formula; space group; theory; formation energy [eV/atom]
Fe₄Al₅; I4/mmm, no. 139; DFT (r2SCAN); -0.17
VWSn₂; Cmmm, no. 65; DFT (r2SCAN); 0.13
Ba₃ScInSb₄; Cc, no. 9; DFT (r2SCAN); -1.09
CuHgPo₂; R-3m, no. 166; r2SCAN+rVV10; 0.09